Simulation summary

amorphous InGaZnO₄ with 6.9 OH/nm², loss peak (mostly the O-H stretch of OH bonded to Ga and In) in the infrared difference spectrum (after less before, reacting groups only, field normal to the surface, 20 cm-1 line width) of the step O-H* + ZnEt2 → O-ZnEt* + C2H6, 1.2 nm² cell by r2SCAN+rVV10 (remark: not checked against measurements; one small patch, and a learned potential made the glass; noisy force constants; the product may have lower forms) -> infrared intensity lost (per cell, as that of one line of the same height) 30 km/mol
aqueous-phase Ta–O bond scission in the Ta₂O₅ cluster model TaO(OH)₂-OTaO(OH)₂ by CH3COOH, 3 further explicit waters, etchant at 1 mol/L, a path on which the metal first binds the new group by PBE0-D3(BJ)/SMD//B3LYP-D4 (remark: this method missed its lab check; includes the metal's uptake of water; the metal may hold too few waters; forms with a further bridge, which can be much lower, were left out) -> Gibbs energy of the reactant complex relative to the separated reactants (25 °C) -57.7 kJ/mol, Gibbs energy of the third intermediate relative to the separated reactants (with the bond whole and a new group other than water on the metal, 25 °C) -35.7 kJ/mol
amorphous In-Ga-Zn-O (In:Ga:Zn = 10:1:1), O atom (bonded to 3 In and 1 Zn; 3.23 Å from the defect) at an O vacancy with one H 3.3 Å away (charge -1; as H on metal; the missing O was bonded to 2 Ga and 1 Zn; the metals nearest to the vacant site are Ga at 1.6 Å, In at 2.0 Å, Ga at 2.2 Å, Zn at 3.3 Å and In at 3.7 Å) by LAK on r2SCAN geometries (remark: such values missed their lab check; a learned potential made the glass; it may ionize in a larger cell; metals trap two of the electrons, and in HSE06 such forms are almost never as stable as charge +1; includes a lasting rearrangement of the glass) -> quadrupole coupling C_Q of ¹⁷O -2.60 MHz
N adsorbed on Si-terminated TaSi₂(101̄2), the most weakly bound atom of an adsorbed layer of 4.9 N atoms/nm² (5 per cell), with the others left on the surface, most stable site by rev-vdW-DF2 -> height of N above the clean surface's top atoms 0.38 Å, distance from N to the nearest Si 1.71 Å, distance from N to the nearest Ta 2.08 Å, distance from N to the nearest other N of the layer 4.62 Å, Bader charge of N -1.70 e
sinoite (disilicon dinitride oxide), F_O–N_O pair, charge +1, spin 1/2, about Cs symmetry, nucleus: Si with 3 N at 1.68 Å and 1 F at 1.78 Å, 3.17 Å from the atom with the most spin, mean of 2 alike by DD-PBE0 on HSE06 geometries (remark: the isotropic part lacks core polarization) -> isotropic ²⁹Si hyperfine coupling a 1.71 MHz, axial ²⁹Si hyperfine coupling b (A∥ = a + 2b) -0.39 MHz
H abstraction from adsorbed AlH(N(CH₃)₃) to give adsorbed Al(N(CH₃)₃) and adsorbed H on the Al-terminated NiAl(100) surface by rev-vdW-DF2 (remark: this method missed its lab check) -> activation barrier from the adsorbed reactant 0.30 eV
rearranged form of amorphous Si3N4 with F and NH, one impact of a neutral 35 eV Ar atom, incident along the normal, aimed at a point 0.1 Å from the middle of the widest gap between the top atoms, on a line that passes 0.24 Å from H 1.7 Å below the top and 0.37 Å from N 2.5 Å below the top, slab at 0 K, at the moment of the greatest force on the projectile by r2SCAN molecular dynamics (remark: one trajectory, not a mean; a learned potential made the glass) -> force on the projectile 25.2 eV/Å, distance from the projectile to the nearest N atom 1.69 Å, kinetic energy of the projectile 15.73 eV
monoclinic HfO2 (space group P21/c), In on Hf's site next to N on O's site, charge +1, spin 1/2, on the O site with 3 Hf at a mean 2.08 Å, about C1 symmetry, nucleus: Hf with 6 O at 2.05 to 2.24 Å and 1 N at 2.25 Å, 2.25 Å from the atom with the most spin by r2SCAN on HSE06 geometries -> net spin on the atom (in its Voronoi cell) -0.006 electrons